First-principles data

1. gaseous InCl3(OMe2), name: trichloro(dimethyl ether)indium: ωB97M-V//ωB97X-D3(BJ) (remark: not checked against measurements) vertical ionization energy 11.17 eV, adiabatic ionization energy 10.12 eV, vertical electron affinity 0.12 eV, adiabatic electron affinity 1.53 eV, anion vertical detachment energy 2.71 eV
2. gaseous IrMeF, name: fluoro(methyl)iridium: r2SCAN-D4//ωB97X-D3(BJ) (remark: not checked against measurements; a ground state's spin is unsure) vertical ionization energy 9.01 eV, adiabatic ionization energy (the cation is rearranged) 8.33 eV, vertical electron affinity 1.55 eV, anion vertical detachment energy (the anion is rearranged) 2.41 eV
3. gaseous Fe(OH)2, name: dihydroxoiron: r2SCAN-D4//ωB97X-D3(BJ) (remark: not checked against measurements) vertical ionization energy 8.90 eV, adiabatic ionization energy 8.63 eV, vertical electron affinity 1.00 eV, adiabatic electron affinity 1.15 eV, anion vertical detachment energy 1.29 eV
4. gaseous Pt(CO)2(PF3), name: dicarbonyl(trifluorophosphine)platinum: PBE0-D3(BJ)//ωB97X-D3(BJ) (remark: not checked against measurements) vertical ionization energy 9.31 eV, adiabatic ionization energy 8.36 eV, vertical electron affinity 1.27 eV, adiabatic electron affinity 1.57 eV, anion vertical detachment energy 1.73 eV
5. gaseous SCl, name: sulfur monochloride: r2SCAN-D4//ωB97X-D3(BJ) (remark: not checked against measurements) vertical ionization energy 9.54 eV, vertical electron affinity 2.18 eV, anion vertical detachment energy 2.45 eV
6. gaseous AlMe(CF3), name: methyl(trifluoromethyl)aluminium: r2SCAN-D4//ωB97X-D3(BJ) (remark: not checked against measurements) vertical ionization energy 8.12 eV, adiabatic ionization energy (the cation is rearranged) 5.97 eV, vertical electron affinity 1.11 eV, adiabatic electron affinity 1.53 eV, anion vertical detachment energy 1.82 eV
7. gaseous Te(NMe2)2, name: bis(dimethylamido)tellurium: ωB97M-V//ωB97X-D3(BJ) (remark: not checked against measurements) vertical ionization energy 7.93 eV, adiabatic ionization energy 7.13 eV, adiabatic electron affinity 0.40 eV, anion vertical detachment energy 1.77 eV
8. gaseous Mo(MeCp)(CO)2(NO), name: dicarbonyl(methylcyclopentadienyl)(nitrosyl)molybdenum: ωB97M-V//ωB97X-D3(BJ) (remark: not checked against measurements; the double hybrid and the other functionals disagree) vertical ionization energy 7.66 eV, adiabatic ionization energy 7.29 eV
9. gaseous AuMe(N2), name: (dinitrogen)(methyl)gold: CCSD(T)//ωB97X-D3(BJ) (remark: not checked against measurements) vertical ionization energy 9.42 eV, adiabatic ionization energy 9.27 eV, adiabatic electron affinity -0.06 eV, anion vertical detachment energy 0.51 eV
10. gaseous HfCp2Cl, name: chlorobis(cyclopentadienyl)hafnium: ωB97M-V//ωB97X-D3(BJ) (remark: not checked against measurements) vertical ionization energy 5.93 eV, adiabatic ionization energy 5.88 eV, vertical electron affinity 0.18 eV, adiabatic electron affinity 0.38 eV, anion vertical detachment energy 0.50 eV
11. gaseous ScI, name: scandium monoiodide: B2GP-PLYP-D3(BJ)//ωB97X-D3(BJ) (remark: not checked against measurements; a ground state's spin is unsure) vertical ionization energy 6.41 eV, adiabatic ionization energy 6.40 eV, adiabatic electron affinity 1.29 eV
12. gaseous TaO2H, name: hydridodioxotantalum: r2SCAN-D4//ωB97X-D3(BJ) (remark: not checked against measurements) vertical ionization energy 10.42 eV, adiabatic ionization energy (the cation is rearranged) 7.94 eV, vertical electron affinity 2.11 eV, adiabatic electron affinity 2.21 eV, anion vertical detachment energy 2.46 eV